Compound & Case & Method & Remark & Result \\
\hline
Ta(CO)$_{4}$* → Ta(CO)$_{3}$* + CO* on Al-terminated Al$_{3}$Ta(110) & - & RPBE//rev-vdW-DF2 & - & energy barrier for the surface reaction from the adsorbed initial state 0.38 eV \\
the reaction MoO2I2* → MoOI2* + O* on Si-terminated Mo5Si3(110) & - & optB88-vdW//rev-vdW-DF2 & the same calculation in rev-vdW-DF2 missed its lab check; it probably has a faster way to split & energy barrier for the surface reaction from the adsorbed initial state 0.38 eV; E$_{TS}$ − E(gas-phase reactant) -2.98 eV \\
the reaction Al(CH3)* → Al* + CH3* on Al/Sc-terminated Al3Sc(111) precovered with 13.8 Al per nm² & 1.16 nm² cell & optB88-vdW//rev-vdW-DF2 & the same calculation in rev-vdW-DF2 missed its lab check on clean surfaces' barriers & energy barrier for the surface reaction from the adsorbed initial state 0.87 eV; activation energy of the reverse reaction from the separately adsorbed products 0.48 eV; coverage-induced shift of the transition-state energy from its clean-surface value, both relative to the gas phase -0.10 eV \\
CH$_{2}$C(CH)CH$_{2}$(a) → CH$_{2}$C(C)CH$_{2}$(a) + H(a) on the Mo(111) facet & - & optB88-vdW//rev-vdW-DF2 & the same calculation in rev-vdW-DF2 missed its lab check & energy barrier for the surface reaction from the adsorbed initial state 0.46 eV \\
the reaction Ru(tmm)(CO)3* → Ru(CH2C(CH)CH2)(CO)3* + H* on Ru(10-15) & tmm: trimethylenemethane & RPBE//rev-vdW-DF2 & it probably has a faster way to split & energy barrier for the surface reaction from the adsorbed initial state 0.84 eV; E$_{TS}$ − E(gas-phase reactant) -1.39 eV \\
fragmentation of surface-bound COH into surface-bound OH and a carbon adatom on the silicon-terminated (021) face of C49 TiSi$_{2}$ (axes chosen so that a < c < b) & - & RPBE//rev-vdW-DF2 & - & energy barrier for the surface reaction from the adsorbed initial state 0.33 eV \\
dissociation of adsorbed Cu(CH$_{3}$CH(CH$_{2}$)NC(CH$_{3}$)NCH(CH$_{3}$)CH$_{3}$) into adsorbed Cu and adsorbed CH$_{3}$CH(CH$_{2}$)NC(CH$_{3}$)NCH(CH$_{3}$)CH$_{3}$ on Al-terminated θ-CuAl$_{2}$(001) & - & rev-vdW-DF2 & this method missed its lab check; the saddle has no imaginary mode on a rigid slab; the surface itself rearranges & energy barrier for the surface reaction from the adsorbed initial state 0.63 eV \\
CH$_{2}$C(a) → CHC(a) + H(a) on the Rh(211) facet & - & optB88-vdW//rev-vdW-DF2 & the same calculation in rev-vdW-DF2 missed its lab check & energy barrier for the surface reaction from the adsorbed initial state 0.33 eV \\
CH3CH(CH2)CH3 transfer from adsorbed Ti(CH3CH(CH2)CH3)I3 to the Al-terminated Al3Ti(110) surface to leave adsorbed TiI3 & - & rev-vdW-DF2 & this method missed its lab check; the program warned about an electronic state & energy barrier for the surface reaction from the adsorbed initial state 0.40 eV \\
N(CH$_{3}$)$_{3}$ loss from AlH$_{3}$(N(CH$_{3}$)$_{3}$)* to give AlH$_{3}$* + N(CH$_{3}$)$_{3}$* on copper (111) & - & rev-vdW-DF2 & this method missed its lab check; it probably has a faster way to split & energy barrier for the surface reaction from the adsorbed initial state 0.74 eV; E$_{TS}$ − E(gas-phase reactant) -0.81 eV \\
Ta(NH)Cl$_{3}$* + HCl* formation from Ta(HCl)(NH)Cl$_{3}$* on the (10-11) plane of ε-TaN with a terminating N layer & - & r2SCAN+rVV10//rev-vdW-DF2 & the same calculation in rev-vdW-DF2 missed its lab check; a reactant or product has no intact minimum & energy barrier for the surface reaction from the adsorbed initial state 0.07 eV \\
surface reaction SiCl$_{2}$_ads → SiCl_ads + Cl_ads on NiSi(010) terminated by both Ni and Si atoms (axis convention b < a < c) & - & r2SCAN+rVV10//rev-vdW-DF2 & the same calculation in rev-vdW-DF2 missed its lab check; the surface itself rearranges & energy barrier for the surface reaction from the adsorbed initial state 0.52 eV; E$_{TS}$ − E(gas-phase reactant) -2.67 eV \\